cubic CsO4Cl / LDA / lowest q = 0 optical phonon frequency ν_opt (minus sign if imaginary): 91.95 cm-1
Sr2HgGe (I4/mmm, no. 139) / LDA / V/N: 27.4 Å3/atom
Mg4GeSn (R-3m, no. 166) / GW (G0W0 from r2SCAN) / theoretical band-gap energy: 0.39 eV
GaAlAs2 (P21/m), on the lattice of GaAlP2 / TPSSh / theoretical band-gap energy: 0.66 eV